Simulation summary

potassium hexafluoroosmate(V) (space group #148) by vdW-DF-cx → largest local magnetic moment (spin contribution) 2.012 μB
Fe2InGa3Se8 (space group C2), spins alternating (001) planes by WC → largest local magnetic moment (spin contribution) 3.240 μB
NdY2O4Cl (space group P4/mmm) by PBEsol+SOC → largest local magnetic moment (spin contribution) 2.716 μB, magnitude of the largest atomic orbital magnetic moment 1.922 μB
RbCoBiCl6 (space group #149), AFM, alternating (10-11) planes by GGA-PBEsol → largest local magnetic moment (spin contribution) 2.441 μB, energy difference ΔE relative to the calculation started from ferromagnetic (FM) order 34.55 meV per Co atom
RbCoO6Br (space group #149) by r²SCAN → largest local magnetic moment (spin contribution) 0.626 μB
C8H20AsLiO4 (space group #15) by LDA+SOC → largest local magnetic moment (spin contribution) 0.689 μB, magnitude of the largest atomic orbital magnetic moment 0.012 μB
NiTiSb2O8 (space group #65) by GGA-PBEsol → largest local magnetic moment (spin contribution) 1.553 μB
MnMoSe3Te (space group Pm) by HSE (remark: doubtful) → largest local magnetic moment (spin contribution) 3.495 μB
Mn2IrO4 (space group #74), ordered Imma structure with 46% unlike-atom pairs by v2-sregTM (remark: not the ground state) → largest local magnetic moment (spin contribution) 4.382 μB
MgMn3SeSTe2 (space group #8) by BLYP → largest local magnetic moment (spin contribution) 4.691 μB
NaPuCO5 (space group P63/mmc), +2.4% biaxial strain in the (11-20) plane by r²SCAN → largest local magnetic moment (spin contribution) 2.420 μB, energy relative to the unstrained structure 3.964 meV per atom, direction-averaged in-plane stress σ_ip (positive for tension) 1.966 GPa
Ba2FeF6 (space group #139), AFM, alternating (110) planes by HSE → largest local magnetic moment (spin contribution) 3.691 μB; vs experiment: Ba2FeF6 (I4/mmm): ordered moment = 3.46 μB (for Fe, 4.2 K)